optB88-vdW gives neutral interstitial copper (Cuᵢ) in wurtzite ZnS (simulation box of 36 atoms) (remark: doubtful) a net spin moment of the cell of 0.499 μB and a largest spin moment on one atom of 0.117 μB.
DFT-LDA predicts that a neutral Cd vacancy (site 2 of 3) in Cd3Ga2GeO8 (space group Cm) (28-atom cell) has a net spin moment of the cell of 2 μB and a largest spin moment on one atom of 0.649 μB.
GGA-PBEsol predicts that a neutral aluminum interstitial (Alᵢ) in CaAl₂Se₄ (space group #66) (simulation box of 28 atoms) (remark: doubtful) has a net spin moment of the cell of 0.476 μB and a largest spin moment on one atom of 0.118 μB.
r²SCAN+rVV10 predicts that a tungsten-on-indium substitution (WIn) (site 1 of 2) in cubic In₂O₃ (1-in-16 replacement) (remark: doubtful: the moment doesn't fit the electron count, so bands are partly filled on this k-mesh) has a net spin moment of the cell of 2.037 μB and a largest spin moment on one atom of 1.088 μB.